Formula & Symmetry & System & Functional & Result & measured \\
\hline
Mo$_3$N$_2$ & #12 & - & r2SCAN & magnetization M 0.00 Bohr magnetons per atom & - \\
RbPO$_2$NH & #148 & - & r2SCAN & magnetization M 0.00 Bohr magnetons per atom & - \\
Ga$_4$As$_3$N & #215 & - & r2SCAN+rVV10 & shear modulus G 52 GPa; Young's modulus (Y) 130 GPa & - \\
BeCdGe$_2$As$_4$ & #82 & point defect $\mathrm{Cl_{i}}$ & r2SCAN, against HSE06's band edges & defect donor level below the conduction band edge 0.48 eV; deepest defect transition level, from the nearer of the VBM and CBM 0.48 eV & - \\
ordered Hf$_{0.75}$Zr$_{2.25}$O & #155 & - & r2SCAN & density 8.30 g cm⁻³; ΔE vs. competing phases 4 meV per atom; crystal binding energy relative to isolated atoms 6.61 eV/atom; DOS(E$_F$) 0.35 per eV per atom & - \\
YTa$_3$O$_9$ & #11 & (10$\bar{2}$) surface & r2SCAN & ionisation energy 7.15 eV & - \\
β-BiFeO$_3$ & - & - & HSE06 & computed band gap 2.94 eV & - \\
CuPS$_3$ & #136 & - & r2SCAN+rVV10 & shear modulus G 17 GPa; Young's modulus (Y) 44 GPa & - \\
NaAlI$_4$ & #62 & - & r2SCAN+rVV10 & density 3.90 g cm⁻³; ΔE vs. competing phases -29 meV per atom; crystal binding energy relative to isolated atoms 2.79 eV/atom & - \\
Sc$_2$Te$_3$ & #70 & - & r2SCAN & shear modulus G 26 GPa; Young's modulus (Y) 64 GPa & - \\
BaLa2ZnS5 & I4/mcm & - & DD-r2SCANH with spin-orbit coupling & computed band gap 2.75 eV & - \\
chalcopyrite MgSnP$_2$ & - & - & r2SCAN+rVV10 & density 3.43 g cm⁻³; ΔE vs. competing phases -4 meV per atom; crystal binding energy relative to isolated atoms 3.50 eV/atom & - \\
Mg$_2$HgZn$_2$Se$_5$ & #119 & - & DD-r2SCANH with spin-orbit coupling & difference between the lowest direct and fundamental band gaps (E$_{dir}$ − E$_g$) in DD-r2SCANH 0.00 eV & - \\
Hf$_4$ZrMnSb$_2$ & #140 & (110) surface & r2SCAN & surface energy per unit area 1.29 J/m^2 & - \\
SnSe$_2$ & #140 & - & r2SCAN+rVV10 & density 6.04 g cm⁻³; ΔE vs. competing phases 212 meV per atom; crystal binding energy relative to isolated atoms 3.19 eV/atom; DOS(E$_F$) 0.05 per eV per atom & SnSe2 (P-3m1): cohesive energy = 3.03 eV per atom (heats of formation); SnSe2 (trigonal, P-3m1): density = 6.01 g/cm³ \\
Ta$_5$W$_3$ & #123 & (112) surface & r2SCAN+rVV10 & surface energy per unit area 3.49 J/m^2 & - \\
Ca4SiN4 & P21/c & neutral N vacancy & r2SCAN & net magnetic moment of the vacancy supercell relative to the pristine supercell 1 Bohr magnetons & - \\
Nd$_8$Cr$_7$SbO$_{24}$ & #2 & - & r2SCAN+U & density 6.97 g cm⁻³ & - \\
Li$_4$Sr$_3$Si$_2$N$_6$ & #12 & - & r2SCAN+rVV10 & minimum CB to CB+1 separation ΔE$_{min}$ around the CBM 0.91 eV; smallest principal value of the conduction-band effective mass tensor 0.33 m0; effective electron mass m$_n$* in the direction of largest mass 3.51 m0; abs(E$_c$↑ − E$_c$↓) 0.00 eV; interband spacing to the next-higher band at the electron band edge 1.48 eV; minimum VB1–VB2 splitting over states near the VBM 0.19 eV & - \\
SrMg$_2$O$_3$ & #71 & point defect $\mathrm{Ag_{i}}$ & the study of a defect (r2SCAN, against HSE06's band edges, with one trapped carrier's self-interaction removed) & defect formation enthalpy at mid-gap E$_F$ under the growth conditions most favourable to the defect 4.20 eV; interstitial E$_f$ at E$_F$ = E$_g$/2 (elemental chemical potential) 4.20 eV & - \\
orthorhombic MnNiGe & - & - & r2SCAN & bulk modulus B 119 GPa & - \\
K4Hf5O12 & P-3m1 & - & HSE06 & computed E$_g$ (direct) 4.72 eV; computed fundamental gap including spin–orbit effects 4.72 eV & - \\
SrPt4As6 & C2/c & interstitial H & the study of a defect (r2SCAN, against HSE06's band edges) & defect formation enthalpy at mid-gap E$_F$ under the growth conditions most favourable to the defect 1.34 eV & - \\
RuNbO$_4$ & #109 & bands: r2scan, kelvin: 600 & r2SCAN+DMFT on the frontier bands at 600 K & z component of the instantaneous local moment in frontier-band DMFT 1 Bohr magnetons & - \\
Sc$_6$Sb$_5$Te & #12 & temperature: 1200 & PET-MAD & difference between the highest and lowest coefficients of linear thermal expansion along the lattice axes over 300–1200 K, from molecular dynamics with a universal machine-learning interatomic potential 0.4 ppm/°C & - \\
InNbO3 & R-3 & - & r2SCAN+rVV10 & V/N 16.8 A^3/atom & - \\
Y$_4$HfN$_4$ & #166 & - & r2SCAN & particle elongation (Gibbs–Wulff construction) 1; degree of flatness of the equilibrium particle shape 1.121; surface area fraction of the dominant form on the equilibrium crystal shape 74 %; ⟨γ⟩_Wulff 1.12 J/m^2; formation energy of a 5-nanometer particle -1.547 eV/atom; sphericity of the Wulff shape 0.85 & - \\
pyrochlore Hg$_2$Sb$_2$O$_7$ & - & - & r2SCAN+rVV10 & density 9.03 g cm⁻³; ΔE vs. competing phases -70 meV per atom; crystal binding energy relative to isolated atoms 3.71 eV/atom & - \\
Mg$_3$RhSn & #63 & - & r2SCAN & magnetization M 0.00 Bohr magnetons per atom & - \\
La$_2$O$_2$Te & #139 & - & HSE06 & computed band gap 2.77 eV & - \\
CaSiTeO6 & P312 & - & G0W0@r2SCAN, before the exciton & computed E$_g$ (G0W0, no excitonic correction) 6.60 eV & - \\
Cu$_2$ZnSnTeSe$_3$ & #8 & (100) surface & r2SCAN & surface energy per unit area 0.39 J/m^2 & - \\